Simulation summary

formula  space group  method  result
Ba2 In7 Mg1  P-4m2  DFT-r2SCAN  average Bader volume per Ba atom 30.1 Å³; average Bader volume per Mg atom 10.0 Å³; average Bader volume per In atom 32.5 Å³
Zr4NiGa3  Pmm2  DFT-r2SCAN  elastic tensor component C44 59.9 GPa; elastic tensor component C55 65.4 GPa; elastic tensor component C66 118 GPa
C10H8N2O4S  P-1  r2SCAN+rVV10  average Bader volume per C atom 9.7 Å³; average Bader volume per H atom 5.2 Å³; average Bader volume per O atom 16.9 Å³; average Bader volume per N atom 9.7 Å³; average Bader volume per S atom 23.8 Å³
C7H9N2NaO6  P-1  DFT-HSE06  calculated bandgap 2.17 eV